DFT results

| Crystal | Space group | System | Method | Remark | Result |
|---|---|---|---|---|---|
| Hf6SiBi2 | P31m | V_Bi⁰, 27-site supercell, all Δμ = 0 relative to the elemental phases | BLYP | doubtful: it includes the strain energy of another functional's geometry | formation enthalpy 1.66 eV |
| Ti3PtSe6 | R-3 | neutral Pt-on-Se antisite, 30-atom cell, from the pure elements | TM | doubtful: it includes the strain energy of another functional's geometry | formation enthalpy 1.96 eV |
| In2Al4As3Sb3 | P3m1 | Te_Sb (site 3 of 3), site fraction 1/12 | MACE-MPA-0+D3(BJ) (machine-learned potential) | - | substitutional energy -0.47 eV |
| CoPdNi2 | R3m | (11-20) face, 7.7 Å slab | GGA-PBEsol | - | nearest-neighbor distance averaged over all atoms 2.393 Å; z_max − z_min of the slab's atomic positions 6.806 Å; minimum atomic pair distance r_min 2.310 Å |
| La8SiSb5 | I-4 | N_i⁰, 28-site supercell, all Δμ = 0 relative to the elemental phases | r²SCAN | - | formation enthalpy -1.90 eV |
| Pb3Sn2Se5 | R-3m | (11-20) face, 8.5 Å slab | MVS | - | electron affinity (EA) 3.45 eV |
| TiW | I4/mmm | - | r²SCAN | - | density of states within about 0.4 eV of the Fermi energy 1.282 states/eV per atom |
| Pd2Te3 | R-3c | (10-11) face, 5.8 Å slab | MGGAC | - | density of states within about 0.2 eV of the Fermi energy 0.589 states/eV per atom |
| MgTaRh2 | I4/mmm | (100) surface, 8.4 Å film | HISS | - | work function 4.49 eV |
| Sc5Ga2Si | Fmmm | Nb_Sc (11-fold site), site fraction 1/20 | r²SCAN | - | density of states within about 0.4 eV of the Fermi energy 0.951 states/eV per atom |
| Hf10ZrTiSn4Ge2 | Imm2 | - | LDA | - | density of states within about 0.4 eV of the Fermi energy 0.539 states/eV per atom |
| Pt7Pd2 | P-31m | - | WC | - | density of states within about 0.2 eV of the Fermi energy 1.880 states/eV per atom |
| YScInAl | P4mm | Cd substituting for In, 1 in 8 | PET-OMAD-S (machine-learned potential) | - | substitutional energy 0.27 eV |
| ordered Ta0.5Nb2.5S4 | Pm | - | rMS-RPBEl | - | density of states within about 0.4 eV of the Fermi energy 0.422 states/eV per atom |
| ScPdP | P31m | Pt_Pd, site fraction 1/9 | HSE06 | doubtful: the average over energy may be far from the value at the Fermi level itself, and can even change the other way | density of states within about 0.4 eV of the Fermi energy 0.117 states/eV per atom |
| Zr4GaC2P | P-6m2 | Hf_Zr (site 2 of 2), 25% Hf-doped | LDA | - | density of states within about 0.4 eV of the Fermi energy 0.408 states/eV per atom |